DFT results

α-cristobalite SiO2(101) with 4.9 single silanols per nm², band of the antisymmetric C-H stretch of CH3 bonded to N (the lower in wavenumber of 2 such; 3 modes per cell) at the reacting site after the step O-Hf(C5H5)(NMe2)2* → O-HfH(C5H5)(NMe2)* + MeN=CH2 (earlier: HfCp(NMe2)3 binds at O-H and loses NMe2 as HNMe2), 1.6 nm² cell by PBEsol (remark: the product may have lower forms) -> avg. bond length (stretching bonds) 1.110 Å
clean 2×1-reconstructed Si(001) surface, band of the antisymmetric Ge-H stretch of GeH3 bonded to Ge (2 modes per cell) at the reacting site after the step GeH4(g) → GeH3* + H* (at neighbouring atoms of two dimers in one row (bare Ge and bare Ge)), simulation cell of 2.4 nm² by PBEsol (remark: the product may have lower forms) -> avg. bond length (stretching bonds) 1.534 Å